* Ge9Si5 (space group R3m, #160), (0001)-plane biaxial strain: +0.8%: MACE-MPA-0 (machine-learned potential) energy relative to the unstrained structure 1.452 meV atom⁻¹, average in-plane stress (tensile positive) 1.288 GPa
* WMoSe4, nanosheet, in-plane uniaxial ε = +2.4%, ⊥ shortest lattice translation: DFT-PBEsol energy relative to the unstrained structure 5.983 meV atom⁻¹, 2D uniaxial stress σ (positive in tension) 2.655 N/m
* CdZn5O6 (space group P3m1, #156), +1% equibiaxial strain in (0001), other strain components zero: MACE-MPA-0 (machine-learned potential) energy relative to the unstrained structure 2.057 meV atom⁻¹, average in-plane stress (tensile positive) 2.462 GPa
* ScGe2SbTe5 (space group P3m1, #156), (0001)-plane biaxial strain: +2%: DFT (LDA) energy relative to the unstrained structure 6.136 meV atom⁻¹, average in-plane stress (tensile positive) 1.707 GPa
* TaNbIr2 (space group P4/mmm, #123), (001)-plane biaxial strain: +0.8%: MACE-MPA-0 (machine-learned potential) energy relative to the unstrained structure 3.055 meV atom⁻¹, average in-plane stress (tensile positive) 3.761 GPa
* LiAgGa2O4 (space group P3m1), +1.2% uniaxial strain along [0001]: DFT-PBEsol energy relative to the unstrained structure 0.550 meV atom⁻¹, uniaxial normal stress (compression negative) 1.437 GPa
* ScGa2AlO6 (space group R3), +1.5% shear strain between [0001] and [11-20]: DFT-PBE energy relative to the unstrained structure 0.622 meV atom⁻¹, shear component of the stress tensor 1.215 GPa
* BeZnO2 (space group P3m1), -0.5% uniaxial strain along [1-100]: PET-OMAD-S+D3(BJ) (machine-learned potential) energy relative to the unstrained structure 0.121 meV atom⁻¹, uniaxial normal stress (compression negative) -0.870 GPa
* GeSi2O6 (space group C222), +2% biaxial strain in the (100) plane: DFT-PBEsol energy relative to the unstrained structure 5.705 meV atom⁻¹, average in-plane stress (tensile positive) 3.216 GPa
* chalcopyrite silver gallium disulfide, (001)-plane biaxial strain: +1%: DFT-PBE energy relative to the unstrained structure 0.781 meV atom⁻¹, average in-plane stress (tensile positive) 0.590 GPa
* Ga4Te3Se (space group P3m1, #156), +2.25% equibiaxial strain in (0001), other strain components zero: PBE+D3(BJ) energy relative to the unstrained structure 7.543 meV atom⁻¹, average in-plane stress (tensile positive) 1.921 GPa
* tetragonal hafnium(IV) oxide, [100] axis strained uniaxially by -1.6%: DFT-r2SCAN energy relative to the unstrained structure 2.181 meV atom⁻¹, uniaxial normal stress (compression negative) -3.957 GPa